Q: What does r²SCAN give for orthorhombic CrLu₃Pr₃SbTe (space group #58)?
A: The bulk modulus B_0 is 50 GPa.

Q: What does r²SCAN give for Sc9Ti16N30 (space group C2/m)?
A: The bulk modulus B_0 is 190 GPa.